Simulation summary

At the r²SCAN with a full core hole level, an O atom (neighbours Zn at 1.91 Å (which has 4 O), Zn at 1.92 Å (4 O), Zn at 1.97 Å (4 O), Zn at 2.08 Å (4 O)) in amorphous InGaZnO4 (cooled at 270 K/ps) (defect-free, quenched sample 2, 1 eV broadening, energy scale calibrated to ZnO's measured peak) (remark: such values missed their lab check; a learned potential made the glass) shows a leading-edge position of the O K-edge XAS at σ_abs = 0.25 Mb of 532.26 eV, a normalized first moment of the O K-edge XAS spectrum over 528–548 eV of 538.56 eV, a photon energy of the 1st of 3 absorption maxima at the oxygen K edge of 534.8 eV, an O K-edge NEXAFS peak energy (2nd peak out of 3) of 538.0 eV and an energy of the 3rd of 3 absorption maxima at the oxygen K edge of 545.6 eV.